{"compound": "Al2O3 on GaN(0001)", "system": "O atom (bonded to 3 Al at 1.75 to 1.92 Å; 2.6 Å from the defect's centre; 2.8 Å into the amorphous Al2O3 from the interface at the Ga face (0001) of GaN) at an O vacancy with added 2 F (charge 0; 0.7 Å into the amorphous Al2O3 from the interface at the Ga face (0001) of GaN) in a stack", "method": "PBEsol ΔSCF on HSE06 geometries", "remark": "atoms' shifts narrowly missed their lab check; one small model of the interface; the glass has partly ordered", "defect-induced shift in the O 1s binding energy of the same atom [eV]": -0.41, "initial-state contribution to the O 1s core-level shift relative to the same atom without the defect [eV]": -0.40, "final-state contribution to the O 1s core-level shift relative to the same atom without the defect [eV]": -0.01}
{"compound": "O vacancy with added N near the amorphous Al2O3/amorphous InGaZn4O7 interface", "system": "distance from interface 2 into the amorphous InGaZn4O7: 0.2 Å", "method": "DFT (r2SCAN)", "remark": "one site in one model; one charge is only metastable; the glass itself may hold the carrier; includes a wider rearrangement of the stack; the same calculation in HSE06 missed its lab check", "(+2/+1) charge transition level above the a-InGaZn4O7 VBM [eV]": 1.82}
{"compound": "amorphous phase of In-Ga-Zn-O with 3:1:1 cation stoichiometry", "system": "Ga atom (bonded to 4 O; 3.55 Å from the defect) at interstitial H (charge -1; as a hydroxyl; nearest metals In at 2.7 Å, In at 2.7 Å, In at 2.7 Å, In at 2.8 Å and Ga at 3.1 Å)", "method": "DFT (r2SCAN)", "remark": "not checked against measurements; a learned potential made the glass; metals trap two of the electrons, and in HSE06 such forms are almost never as stable as charge +1; includes a lasting rearrangement of the glass; without the cell's charged background, about 0.2 eV higher per unit of positive charge; with the core hole its sign may differ", "initial-state gallium 1s core-electron binding energy minus its mean value in the film without defects [eV]": -0.07, "initial-state contribution to the Ga 1s binding energy shift, referenced to the same atom with no defect present [eV]": -0.09}
{"compound": "C vacancy with added 2 H near the interface of nitrided SiO2 on the polar faces of 4H-SiC", "system": "depth 3.8 Å into 4H-SiC measured from interface 1, the (0001) Si face of 4H-SiC facing nitrided SiO2", "method": "HISS", "remark": "one site in one model; not checked against measurements", "total binding energy with respect to 2 isolated H atoms (positive = stable), with the charge state held at +2 [eV]": 4.92, "total binding energy with respect to 2 isolated H atoms (positive = stable), with the charge state held at +1 [eV]": 4.92, "total binding energy with respect to 2 isolated H atoms (positive = stable), with the charge state held at 0 [eV]": 4.96, "total binding energy with respect to 2 isolated H atoms (positive = stable), with the charge state held at -1 [eV]": 4.62, "total binding energy with respect to 2 isolated H atoms (positive = stable), with the charge state held at -2 [eV]": 4.03, "binding energy (positive if bound) relative to 2 free H atoms (Fermi level at the VBM of 4H-SiC) [eV]": 4.92}